Simulation summary

Ba2Au2Ag2SnGe3 (C2) was studied in HISS+SOC (remark: doubtful: the cell and its end members may not have kept one structure), where its mixing energy relative to BaAuAgGe2 and BaAuAgSn2 in the I-4m2 structure equals -2.890 meV atom⁻¹.